At the PET-MAD-S 1.6 (machine-learned potential) level, Ge2BiSb3Te8 (space group Cm) (remark: doubtful: it includes the strain energy of another functional's geometry) shows a formation energy referenced to the R3m phases of GeSb₂Te₄ and GeBi₂Te₄ of 0.056 meV per atom.